At the DFT (r2SCAN) level, Ni₅Ga₂Al in I4/mmm shows a closest Ni–Ga contact distance of 2.45 Å, a closest Ni–Al contact distance of 2.50 Å and a dNN(Ni–Ni) of 2.50 Å.